DFT results

## Ca2AgOsO6 (R3, No. 146)
HSE06 results
calculated band gap: 0.85 eV

## Ca3Sc2ZrAs6 (C2/m, No. 12)
HSE06 results
calculated band gap: 0.00 eV